First-principles data

1. a C dangling bond (backed by three Si) near the interface of SiO2 on the polar faces of 4H-SiC, 0.8 Å into the 4H-SiC from interface 2, the C face, (000-1), of 4H-SiC against SiO2, total charge 0, reaction: C• + H2 → C-H + H: r²SCAN+rVV10 (remark: one path at one site in one model; the H2 is bound to the site; the released atom ends up bonded, not free; the same calculation in HSE06 missed its lab check) transition-state energy relative to the isolated neutral dangling bond and gas-phase H2 0.99 eV, EFS relative to neutral DB + H2(g) 0.09 eV, reaction energy from isolated reactants to isolated products 0.35 eV
2. threefold-coordinated N with a dangling bond (bonded to three Ga) near SiO2/GaN interfaces on polar GaN faces, 1.0 Å into the GaN from interface 2, the N face, (000-1), of GaN against SiO2, total charge 0, reaction: N• + H2 → N-H + H: r²SCAN+rVV10 (remark: one path at one site in one model; not checked against measurements) transition-state energy relative to the isolated neutral dangling bond and gas-phase H2 0.98 eV, reaction energy from isolated reactants to isolated products 0.03 eV